Calculated properties

Formula	Case	Functional	Remark	Isotropic ¹¹⁹Sn hyperfine coupling a [MHz]	Axial ¹¹⁹Sn hyperfine coupling b (A∥ = a + 2b) [MHz]
tetragonal rutile SnO2	Al-Zn pair (AlSn–ZnSn), charge -2, spin 1/2, about Cs symmetry, nucleus: Sn with 6 O at 1.99 to 2.15 Å, 2.15 Å from the atom with the most spin	HSE06	the isotropic part lacks core polarization	160	8.12